crystal & space group & system & theory & remark & result \\
\hline
Mg4GaSn5 & P4/mmm & (110) surface, 9.4 Å film & r2SCAN+D3(BJ)-ATM & - & E$_{vac}$ − E$_F$ 4.0 eV \\
Sn3Ge8Si3 & Cm & Ga substituting for Ge (site 5 of 8), 1 in 16 & r2SCAN & - & a 13.63 Å; b lattice parameter 4.072 Å; lattice parameter c 12.41 Å; average nearest-neighbor distance at the 4-coordinate dopant site 2.460 Å; relative change in mean atomic volume -0.180 % \\
V5Cr & Cmmm & (100) surface, 8.3 Å film & r2SCAN & - & E$_{vac}$ − E$_F$ 4.7 eV \\
Zr6CuTe2 & P-62m & - & PBEsol & without LO-TO splitting & highest-frequency Γ mode without LO–TO splitting 230 1/cm \\
intermetallic TaV$_3$Pd$_4$ & I4mm & - & r2SCAN & - & computed band gap E$_g$ 0.0 eV \\
Hf$_6$VAs$_2$ (hafnium vanadium arsenide) & P$\bar{6}$2m & - & PET-MAD-S 1.6 (machine-learned potential) & - & lowest zone-centre optic mode frequency (negative when imaginary) 80.97 1/cm \\
intermetallic Y$_5$Ga$_2$Sn & Fmmm & substitutional cadmium impurity at the tin site ($\mathrm{Cd_{Sn}}$), 1/4 substitution & HISS & - & average DOS within approximately ±0.4 eV of the Fermi level 0.640 states/eV per atom \\
La$_4$Te$_3$S & R$\bar{3}$m & neutral tellurium vacancy ($\mathrm{V_{Te}}$) (site 2 of 2), 32-atom supercell, referenced to the pure elements & r2SCAN & - & defect formation enthalpy ΔH$_f$ 4.3 eV \\
diplatinum silicide & I4/mmm & substitutional zinc impurity at the platinum site ($\mathrm{Zn_{Pt}}$), 1/16 substitution & r2SCAN & - & average DOS within approximately ±0.4 eV of the Fermi level 0.301 states/eV per atom \\
Bi$_2$Ge$_3$O$_9$ & P6$_3$/m & substitutional scandium impurity at the bismuth site ($\mathrm{Sc_{Bi}}$), 1/4 substitution & r2SCAN+rVV10 & - & substitution energy -5.0 eV \\
Sr$_6$AsP$_2$At$_3$ & C2/m & - & AM05 & doubtful: it includes the strain energy of another functional's geometry & formation enthalpy -1.4 eV atom⁻¹ \\
(11-20) KLi2LuSb2 surface & P-3m1, #164 & slab thickness = 4.6 Å & HSEsol & - & computed band gap E$_g$ 1.5 eV \\
Al$_2$GaPAs$_2$ & Immm & (001)-oriented surface, 5.7 Å thin film & r2SCAN+D3(BJ) & - & E$_{vac}$ − E$_F$ 4.8 eV \\
CuAl$_2$Se$_4$ (copper aluminum selenide) & P$\bar{4}$2m & - & PBEsol & - & average DOS within approximately ±0.4 eV of the Fermi level 0.485 states/eV per atom \\
Mo2SeS3 & Pm & - & MACE-MPA-0+D3(BJ) (machine-learned potential) & - & atomic volume 18 Å³ per atom \\
Hf$_2$S$_3$Se & P2$_1$/m & neutral sulfur vacancy ($\mathrm{V_{S}}$) (site 2 of 3), 24 atoms per supercell & rVV10 & doubtful & total spin magnetic moment of the cell 0.497 Bohr magnetons; largest on-site spin moment 0.032 Bohr magnetons \\
Ga7P4Sb3 & Cm & neutral Sb vacancy (site 2 of 3), 42-atom cell, from the pure elements & r2SCAN & doubtful & defect formation enthalpy ΔH$_f$ 2.5 eV \\
intermetallic VNi & P4/nmm & substitutional gold impurity at the nickel site ($\mathrm{Au_{Ni}}$), 1/16 substitution & rMS-RPBEl & doubtful: it includes the strain energy of another functional's geometry & substitution energy 0.5 eV \\
HfRu$_3$C (hafnium ruthenium carbide) & Pm$\bar{3}$m & neutral hafnium-on-ruthenium antisite defect ($\mathrm{Hf_{Ru}}$), 40-atom supercell, referenced to the pure elements & PBEsol & - & defect formation enthalpy ΔH$_f$ 1.1 eV \\
InSnSb & P63mc & - & PET-MAD-S 1.6 (machine-learned potential) & without LO-TO splitting & highest-frequency Γ mode without LO–TO splitting 139 1/cm \\
dicalcium cuprate & Immm & substitutional phosphorus impurity at the copper site ($\mathrm{P_{Cu}}$), 1/5 substitution & HSEsol & - & average DOS within approximately ±0.4 eV of the Fermi level 0.096 states/eV per atom \\
NiMnSTe & R3m & - & rVV10 & - & net magnetization 0.9 μB/atom \\
Sc$_6$NbO$_{12}$ (scandium niobium oxide) & R$\bar{3}$ & neutral niobium-on-scandium antisite defect ($\mathrm{Nb_{Sc}}$), 38 atoms per supercell & r2SCAN & - & mean outward NN displacement Δr around the defect -0.107 Å; maximum host-atom displacement 0.191 Å \\
KNaAu$_2$Se$_2$ (potassium sodium gold selenide) & Amm2 & neutral selenium-on-gold antisite defect ($\mathrm{Se_{Au}}$), 24 atoms per supercell & PBEsol & - & total spin magnetic moment of the cell 0.912 Bohr magnetons; largest on-site spin moment 0.178 Bohr magnetons \\
Sr$_2$TaNbO$_6$ (strontium tantalum niobium oxide) & P4/mmm & - & r2SCAN & - & a 4.033 Å; lattice parameter c 8.080 Å \\
fergusonite lanthanum niobate & C2/c & substitutional gadolinium impurity at the lanthanum site ($\mathrm{Gd_{La}}$), 1/4 substitution & EV93 & - & total spin magnetic moment of the cell 7 Bohr magnetons; largest on-site spin moment 6.758 Bohr magnetons \\
InLaCa$_2$Se$_3$S & Pm & - & MACE-MPA-0+D3(BJ) (machine-learned potential) & - & polycrystalline shear wave velocity 2.186 km/s; θ$_D$ from elastic constants 241.8 K \\
Al$_2$S$_2$Te & I4$_1$md & - & HSE06 & - & reciprocal of the direction-averaged inverse hole effective mass 1.727 m0 \\
CsLuTe$_2$ (cesium lutetium telluride) & P6$_3$/mmc & (11$\bar{2}$0)-oriented surface, 11.0 Å thin film & optB88-vdW & doubtful: it includes the strain energy of another functional's geometry & surface energy 0.5 J/m² \\
Ba$_2$Cu$_2$HfS$_5$ (barium copper hafnium sulfide) & C2/m & - & PET-MAD-S 1.6 (machine-learned potential) & without LO-TO splitting & highest-frequency Γ mode without LO–TO splitting 326 1/cm \\
Heusler SnNi$_2$Nb & - & neutral niobium vacancy ($\mathrm{V_{Nb}}$), 32-atom supercell, referenced to the pure elements & SevenNet-l3i5 (machine-learned potential) & - & defect formation enthalpy ΔH$_f$ 0.6 eV \\
Ti$_3$VC$_2$ (titanium vanadium carbide) & P6$_3$/mmc & - & PBEsol & doubtful: the cells may differ in a second way, such as a distortion that only some of them made, so their differences needn't come from the stated change & average DOS within approximately ±0.4 eV of the Fermi level 0.730 states/eV per atom \\